DFT results

LAK on r²SCAN geometries predicts that an O atom (bonded to 2 Ga and 1 Zn; 3.30 Å from the defect) at an O vacancy (charge 0; the missing O was bonded to 1 In, 2 Ga and 1 Zn; nearest metals Ga at 1.7 Å, Zn at 1.8 Å, In at 2.4 Å, Ga at 2.5 Å and Ga at 3.4 Å) in amorphous InGaZnO4 of low density (5.53 g/cm³) (remark: such values missed their lab check; a learned potential made the glass) has a quadrupole coupling C_Q of ¹⁷O of 5.03 MHz.